DFT results

1. a bilayer of MoSiGeN4 (N-Ge-N-Mo-N-Si-N from the bottom) on MoSi2N4 with its upper layer shifted 7/12 of the cell's long diagonal from AbBcBbA AcCbCcA stacking, sites lettered from the bottom, anions in capitals, strained to a common lattice, AbBcBbA BaAcAaB is at 1/3: r2SCAN+rVV10 (remark: not checked against measurements) relative energy with respect to AbBcBbA BaAcAaB stacking 39.89 meV per unit cell, vertical separation between the closest atomic planes of neighboring layers 3.045 Å, Δφ (electrostatic potential in vacuum, above minus below) 565.6 mV